Simulation summary

an O vacancy with added 2 F near the interface of amorphous Al2O3 on amorphous InGaZnO4, 2.0 Å into the amorphous Al2O3 from interface 2 / r2SCAN (remark: one site in one model; a lower structure may be missing; not checked against measurements) / passivation reaction energy (negative if exothermic) exchanging atoms with F2 molecules (Fermi level at mid-gap of amorphous InGaZnO4) -5.86 eV / passivation reaction energy (negative if exothermic) from 2 HF, releasing H2 (Fermi level at mid-gap of amorphous InGaZnO4) -0.22 eV
V_O + F near the interface of a-SiO2 on a-InGaZnO4, 6.3 Å from interface 2 on the amorphous InGaZnO4 side / HISS (remark: one site in one model; an unsure charge correction; a lower structure may be missing; not checked against measurements) / passivation reaction energy (negative if exothermic) exchanging atoms with F2 molecules (Fermi level at mid-gap of amorphous InGaZnO4) -2.91 eV / passivation reaction energy (negative if exothermic) from HF, releasing 1/2 H2 (Fermi level at mid-gap of amorphous InGaZnO4) 0.14 eV
V_O–2F complex near the interface of a-HfO2 on a-In2O3, 0.0 Å from interface 1 on the amorphous HfO2 side / HSE06 (remark: one site in one model; a lower structure may be missing; includes a wider rearrangement of the stack; not checked against measurements) / passivation reaction energy (negative if exothermic) exchanging atoms with F2 molecules (Fermi level at mid-gap of amorphous In2O3) -5.20 eV / passivation reaction energy (negative if exothermic) from 2 HF, releasing H2 (Fermi level at mid-gap of amorphous In2O3) 0.61 eV
V_O–2F complex near the interface of a-Al2O3 on a-SiO2, 1.2 Å from interface 1 on the amorphous Al2O3 side / HISS (remark: one site in one model; a nearby site is lower; a lower state of another sort isn't counted; includes a wider rearrangement of the stack; a lower structure may be missing; not checked against measurements) / passivation reaction energy (negative if exothermic) exchanging atoms with F2 molecules (Fermi level at mid-gap of amorphous Al2O3) -10.06 eV / passivation reaction energy (negative if exothermic) from 2 HF, releasing H2 (Fermi level at mid-gap of amorphous Al2O3) -3.98 eV
a Si dangling bond (backed by three Si) with added F near the interface of Al2O3 on Si(001), 0.6 Å into the Si from interface 2, the lower (001) face of Si against Al2O3 / HISS (remark: one site in one model; the site was built around H, so may be tight; a lower structure may be missing; not checked against measurements) / passivation reaction energy (negative if exothermic) exchanging atoms with F2 molecules (Fermi level at mid-gap of Si) -5.22 eV / passivation reaction energy (negative if exothermic) from HF, releasing 1/2 H2 (Fermi level at mid-gap of Si) -2.18 eV
C dangling bond with three Si neighbors and an added F atom near the polar 4H-SiC/SiO2 interface in model 3, 0.9 Å into the 4H-SiC from its (000-1) carbon-face interface with SiO2 (interface 2) / HISS (remark: one site in one model; the site was built around H, so may be tight; a lower structure may be missing; not checked against measurements) / passivation reaction energy (negative if exothermic) exchanging atoms with F2 molecules (Fermi level at mid-gap of 4H-SiC) -3.18 eV / passivation reaction energy (negative if exothermic) from HF, releasing 1/2 H2 (Fermi level at mid-gap of 4H-SiC) -0.14 eV